## uranium trisilicide in Pm-3m, Zr_U center, substituted fraction x = 1/8
r²SCAN results
substitution energy: 0.63 eV

## Ta5AlSi2 in Fmmm, Pb substituting for Al, 1 in 4
rMS-RPBEl results
remark: doubtful: it includes the strain energy of another functional's geometry
substitution energy: 1.93 eV

## Cu10Sn3 intermetallic in P63/m, Bi_Sn center, substituted fraction x = 1/6
HSE results
remark: doubtful: it includes the strain energy of another functional's geometry
substitution energy: 0.84 eV

## strontium zinc silicide SrZn4Si3 in P4/mmm, Zr_Sr center, substituted fraction x = 1/4
GGA-PBEsol results
substitution energy: 2.00 eV

## Sn3TiS7Se in R3m, Cl_S center (site 3 of 3), substituted fraction x = 1/14
LDA results
substitution energy: -0.99 eV

## arsenic dioxide, Br_O center (site 1 of 3) in a sheet, substituted fraction x = 1/16
r²SCAN results
substitution energy: 1.22 eV

## distrontium stannate in Cmce, Bi_Sn center, substituted fraction x = 1/4
GGA-PBEsol results
substitution energy: 2.95 eV

## lanthanum manganese gallium sulfide La3MnGaS7 in P63, As_S center (site 1 of 3), substituted fraction x = 1/14
r²SCAN+rVV10 results
remark: not the ground state
substitution energy: 3.15 eV

## 2H-stannic sulfide, Mn_Sn center, substituted fraction x = 1/9
HSE results
remark: doubtful: it includes the strain energy of another functional's geometry
substitution energy: -0.05 eV

## mercury zinc telluride Hg5ZnTe6 in P3m1, Cd_Hg center (site 3 of 5), substituted fraction x = 1/15
GGA-PBEsol results
substitution energy: -0.44 eV

## Ru2SrGeP in I4mm, Pd_Ru center, substituted fraction x = 1/10
optPBE-vdW results
remark: doubtful: it includes the strain energy of another functional's geometry
substitution energy: -0.30 eV

## Si7C3Ge4 in P1, Bi_Si center (site 6 of 7), substituted fraction x = 1/14
LDA results
remark: doubtful: it includes the strain energy of another functional's geometry
substitution energy: 1.78 eV

## scandium indium aluminum nitride Sc4InAlN6 in P2/m, Pb_Al center, substituted fraction x = 1/4
r²SCAN+rVV10+SOC results
remark: doubtful: it includes the strain energy of another functional's geometry
substitution energy: 5.79 eV

## Y2CuO4 in Cmce, Zr substituting for Y, 1 in 8
HSE results
substitution energy: -1.25 eV

## X1-lanthanum monosilicate, Hf_La center (7-fold site), substituted fraction x = 1/8
SevenNet-l3i5+D3(BJ) (machine-learned potential) results
substitution energy: 1.55 eV

## La2InBi5 intermetallic in Cmmm, Sn_In center, substituted fraction x = 1/4
r²SCAN+SOC results
remark: doubtful: it includes the strain energy of another functional's geometry
substitution energy: 0.21 eV